First-principles data

- Zr₇HfFe₈Ca₁₂Si₄O₄₈ [P1̄, triclinic]: r²SCAN+U net magnetic moment μ 0.00 μB per atom
- Ir₃Mn(0001) [P6₃/mmc, hexagonal]: r2SCAN work function Φ 5.13 eV
- HfBe8Sn7As16 [I-4], (103) surface: r2SCAN (remark: may be polar) specific surface energy 0.90 J/m^2
- K2AgVSe4 [Fddd], neutral Ag vacancy, Ag-rich: r²SCAN+rVV10 E_form 1.16 eV
- hexagonal close-packed europium: r2SCAN E_f 0.01 eV per atom
- AuCu₄Th [F4̄3m, cubic]: PBEsol E_f -0.31 eV per atom
- VNaSi₂O₆ pyroxene(1 1 0): r²SCAN+U E_ads(H₂O) on a metal or metalloid ion -1.13 eV, E_ads(NH₃) on a metal or metalloid ion -1.17 eV, relative energy of adsorption ΔEad(H₂O) − ΔEad(NH₃) at a surface metal or metalloid ion 0.03 eV
- Zn₃Cs₂S₄ [Ibam, orthorhombic]: r²SCAN+rVV10 atomic volume 25.1 Å³ per atom